First-principles data

With r²SCAN, we obtain for CdSiN2 (Pna21) a theoretical band gap E_g of 1.99 eV.
With PBE, we obtain for Fe6SiAs2 (P-62m) a theoretical band gap E_g of 0.00 eV.
With DD-r2SCANH with spin-orbit coupling, we obtain for Bi2O12Pb3Si3 (P2_1) a theoretical band gap E_g of 4.72 eV.
Experimentally, LuO4P (I41/amd) has a band gap of 8.27 eV (approximate). With DD-r2SCANH with spin-orbit coupling, we obtain for zircon-type LuO4P a theoretical band gap E_g of 9.86 eV.
With HSE06, we obtain for AgClCs2Te (P6_3/mmc) a theoretical band gap E_g of 1.70 eV.
With r²SCAN, we obtain for Cu6NaSn2 (P4/mmm) a theoretical band gap E_g of 0.00 eV.
With r2SCAN+rVV10, we obtain for Cl3KMn (Imma) a theoretical band gap E_g of 3.61 eV.
With HSE06, we obtain for Ag3BrTe (R3) a theoretical band gap E_g of 1.68 eV.